crystal	symmetry	case	theory	remark	result	experiment
ordered GeTe$_{0.25}$Se$_{0.75}$	#160	-	PBEsol	-	Voigt–Reuss–Hill shear modulus 30.82 GPa; Hill Young's modulus E$_H$ 75.69 GPa; C$_{11}$ 107.1 GPa; C$_{12}$ 25.56 GPa; C$_{13}$ 29.57 GPa; C$_{33}$ 53.87 GPa	-
B-phase VO$_2$	-	-	PBEsol	doubtful: it includes the strain energy of another functional's geometry	formation enthalpy -2.51 eV per atom	VO2 (P21/c): formation enthalpy = -172 kcal/mol (298 K)
Ni$_3$Al$_4$ (001) surface	#12	9.1 Å film	AM05	doubtful: it includes the strain energy of another functional's geometry	γ$_{surf}$ 1.74 J m-2	-
Sb2SSeTe	R3m	-	r2SCAN+rVV10	-	direction-averaged hole mass m$_h$ (harmonic mean) 0.187 m_0	-
GaAlO$_3$ (11$\bar{2}$0) surface	#148	4.9 Å film	PW91	-	electron affinity (EA) 4.81 eV	-
ordered TiTa$_{0.5}$Nb$_{0.5}$Si$_4$	#6	-	PET-MAD-S 1.6 (machine-learned potential)	-	K$_0$ 141 GPa	-
Y2ScInN4	R3m	-	LDA	-	m$_e$* 0.36 m_0	-
LaYO3	P3m1	(11-20) surface, 7.6 Å film	HSE06@PBE	-	electron affinity (EA) 1.07 eV	-
ordered YTe$_{0.5}$Se$_{0.5}$	#166	neutral vacancy on the Te sublattice, 28-atom cell, from the pure elements	MACE-MPA-0 (machine-learned potential)	-	energy of formation 3.42 eV	-
AgCuAl$_2$ (110) surface	#99	4.0 Å film	LDA	-	work function 4.59 eV	-
ordered Ge$_{1.5}$Si$_{1.5}$N$_4$	#174	neutral Si antisite on the Ge site, 28-atom cell, from the pure elements	rSCAN	doubtful: it includes the strain energy of another functional's geometry	energy of formation -2.36 eV	-
SnCuO$_2$	#99	-	LDA	doubtful: it relaxed to a cell whose proportions differ from the given one's by over 8%	DOS within ~0.2 eV of E$_F$ 0.470 states/eV per atom; ⟨v$_F$⟩ 3.307 10⁵ m/s	-